| compound | space group | theory | result |
|---|---|---|---|
| C2H18MgN2O12S2 | No. 2 | r2SCAN+rVV10 | hole mass (at 6° from [110]) 14 m_e; hole mass (at 9° from [1−10]) 23 m_e |
| RbAg2BrCl2 | No. 11 | r2SCAN+rVV10 | hole mass (at 3° from c) 3.4 m_e; hole mass (along b) 6.3 m_e; hole mass (at 3° from the normal to the bc plane) 13 m_e |